Computed values

With r²SCAN+rVV10, we obtain for an α-In2Se3 bilayer with outward-facing fourfold-coordinated sides along the AbBcA BaCcB → AbBcA CbAaC sliding path (compressive normal stress of 1 GPa across the layers, letters run bottom to top, capital letters denote anions) (remark: not checked against measurements; a layer's own planes slip at some shifts, so it may keep its form only by symmetry) a shear domain wall energy (Frenkel-Kontorova model) of 0.847 eV/nm, a line energy of a tensile domain wall in the Frenkel-Kontorova model of 1.543 eV/nm and a FK-model width of a tensile domain boundary of 5.16 nm.

With r²SCAN+rVV10, we obtain for AP-stacked bilayer HfS2 along the sliding path from AbC AcB to AbC BaC (bottom-up stacking notation, uppercase anions) (remark: not checked against measurements) a shear domain wall energy (Frenkel-Kontorova model) of 0.684 eV/nm, a line energy of a tensile domain wall in the Frenkel-Kontorova model of 1.066 eV/nm and a FK-model width of a tensile domain boundary of 7.75 nm.

With r²SCAN+rVV10, we obtain for an antiparallel bilayer of ZrSe2 sliding from AbC AcB to AbC BaC stacking (at -4% biaxial strain, sites lettered from the bottom, anions in capitals) (remark: not checked against measurements) a shear domain wall energy (Frenkel-Kontorova model) of 0.663 eV/nm, a line energy of a tensile domain wall in the Frenkel-Kontorova model of 1.086 eV/nm and a FK-model width of a tensile domain boundary of 7.73 nm.

With rev-vdW-DF2, we obtain for an antiparallel bilayer of SnSe2 sliding from AbC AcB to AbC BaC stacking (under a vertical pressure of 4 GPa, sites lettered from the bottom, anions in capitals) (remark: not checked against measurements; sensitive to the choice of valence shells) a shear domain wall energy (Frenkel-Kontorova model) of 1.279 eV/nm, a line energy of a tensile domain wall in the Frenkel-Kontorova model of 2.071 eV/nm and a FK-model width of a tensile domain boundary of 2.94 nm.

With r²SCAN+rVV10, we obtain for a parallel bilayer of WSe2 sliding from AbA BcB to AbA CaC stacking (at -4% biaxial strain, sites lettered from the bottom, anions in capitals) (remark: not checked against measurements) a shear domain wall energy (Frenkel-Kontorova model) of 0.964 eV/nm, a line energy of a tensile domain wall in the Frenkel-Kontorova model of 1.509 eV/nm and a FK-model width of a tensile domain boundary of 8.30 nm.

Calculations on a parallel bilayer of MoS2 sliding from AbA BcB to AbA CaC stacking (under a vertical pressure of 0.5 GPa, sites lettered from the bottom, anions in capitals) with rev-vdW-DF2 (remark: not checked against measurements; sensitive to the choice of valence shells) yield a shear domain wall energy (Frenkel-Kontorova model) of 1.050 eV/nm, a line energy of a tensile domain wall in the Frenkel-Kontorova model of 1.696 eV/nm and a FK-model width of a tensile domain boundary of 5.67 nm.